According to r²SCAN+rVV10, Sc2O3 (C2/m) has a crystal density of 3.84 g/cm^3 and a cohesive energy per atom of 7.21 eV atom⁻¹. In the lab, Sc2O3 (Ia-3) shows a density of 3.864 g/cm³ (powder, given as specific gravity) and a cohesive energy of 7.07 eV per atom (heats of formation).
At the r2SCAN level, ZnAl2As2Te (C2221) shows a magnetic moment of 0.00 μ_B/atom.
According to r²SCAN+rVV10, orthorhombic Si2O(BO3)2 (No. 34) has a crystal density of 2.34 g/cm^3 and a cohesive energy per atom of 6.58 eV atom⁻¹.
According to r2SCAN, tetragonal Y7SnN7 (No. 123) has a shear modulus of 77 GPa and a Young's modulus of elasticity of 193 GPa.
According to r2SCAN, the (201) surface of Ba3TiO5 (P4/ncc) (remark: perhaps lowered by a distortion) has a surface energy σ of 0.75 J m-2.
According to r²SCAN+D4, tetragonal Ta4VO5(AsO4)5 (No. 85) has an E_form of -2.18 eV atom⁻¹.
At the r2SCAN level, the cubic lanthanum disilicide(100) surface (No. 212) shows a work function φ of 3.41 eV.
At the r2SCAN level, the tetragonal SrPd2As2(103) surface (No. 123) shows a work function φ of 3.70 eV.
According to HSE06, Sr15LaBiCr15O64 (P-4) has a computed electronic band gap of 3.27 eV.
At the r2SCAN level, cubic Ba3Bi4O12 (No. 229) shows a magnetic moment of 0.00 μ_B/atom.
At the r2SCAN level, trigonal TlAlW2O8 (No. 164) shows a computed electronic band gap of 5.18 eV.
At the r²SCAN+rVV10 level, InMoAs22Te12Se24 (Pm) shows a magnetic moment of 0.00 μ_B/atom.
At the HSE06 level, rhombohedral Li7TaO6 (No. 146) shows a computed direct band gap of 6.35 eV and a computed band gap with SOC of 6.08 eV.
At the r2SCAN level, tetragonal Sc2As (No. 129) shows an E_form of -1.10 eV atom⁻¹.
According to r2SCAN, the (221) surface of ZrCu2Zn (Fm-3m) has a surface energy σ of 1.99 J m-2.
At the r²SCAN+rVV10 level, the orthorhombic Cs12Ag5BiCuV5Te20Se4(011) surface (No. 22) shows a surface energy σ of 0.25 J m-2.
At the r2SCAN level, monoclinic bismuth niobate (No. 9) shows a shear modulus of 45 GPa and a Young's modulus of elasticity of 118 GPa.
At the HSE06+D3 level, K7AsS2 (Ibam) shows a computed direct band gap of 1.43 eV, a computed band gap with SOC of 1.40 eV, a crystal density of 2.21 g/cm^3 and a decomposition energy (negative if stable) of 22 meV/atom.
According to HSE06, orthorhombic K2GeP2 (No. 72) has a computed direct band gap of 2.16 eV.
According to r²SCAN+U, monoclinic Y3W3Mo2O20 (No. 15) (remark: the magnetic order is undecided) has a maximum magnetic moment on an individual atom of 0.23 μB, a spontaneous magnetization of 0.03 T, a modulus of the electron spin polarization P(EF) of 100 % and a FM stabilisation energy against the most favourable competing order of 1 meV per magnetic atom.
According to r²SCAN+rVV10, the orthorhombic TaMoTe3I(001) surface (No. 53) has a surface energy σ of 0.18 J m-2.
At the r2SCAN level, Ba2La5As3S4 (I4/mmm) shows a shear modulus of 37 GPa and a Young's modulus of elasticity of 93 GPa.
According to r2SCAN, orthorhombic RbGa3O5 (No. 33) has an E_form of -2.02 eV atom⁻¹.
At the r²SCAN+U+rVV10 level, trigonal ThPo2 (No. 164) shows a magnetic moment of 0.00 μ_B/atom.
At the r2SCAN level, Li6O2Te (Pnma) shows a crystal density of 2.90 g/cm^3, a decomposition energy (negative if stable) of 23 meV/atom and a cohesive energy per atom of 3.63 eV atom⁻¹.
According to PBEsol, cubic Dy6Ni16Si7 (No. 225) has a shear modulus of 73 GPa and a Young's modulus of elasticity of 190 GPa.
At the r2SCAN level, hexagonal TiTa2N3 (No. 194) shows a shear modulus of 210 GPa and a Young's modulus of elasticity of 520 GPa.
According to r²SCANh, triclinic La9Ta2PoO21 (No. 1) has a decomposition energy (negative if stable) of 8 meV/atom.
At the RPBE level, the orthorhombic Fe13Ga3(100) surface (No. 38) (remark: on the first side of (100), next to Fe) shows an activation barrier Ea for dissociating gaseous NH3 on the surface, calculated with the RPBE functional of 0.71 eV, a DFT-RPBE NH3 dissociation barrier relative to the adsorbed molecule of 0.96 eV, a RPBE energy of the NH3 dissociation transition state relative to the gas-phase molecule and clean surface of 0.71 eV and a final-state energy EFS for NH3 dissociation (adjacent fragments, RPBE) of -0.55 eV.
According to r2SCAN, the (01-14) surface of Pd3IrTe4 (P-3m1) has a work function φ of 4.79 eV.
According to r2SCAN, tetragonal Fe3AlN4 (No. 115) has a magnetic moment of 0.00 μ_B/atom.
At the r2SCAN level, hexagonal Ca5O(PO4)3 (No. 176) shows a magnetic moment of 0.00 μ_B/atom.